Formula & System & Functional & Shortest O–Ru bond length between adsorbate and surface [Å] \\
\hline
atomic oxygen bound to Ru(0001) in the presence of 1.9 preadsorbed Cp ligands per nm² & periodic surface cell of 1.59 square nanometres & rev-vdW-DF2 & 2.00 \\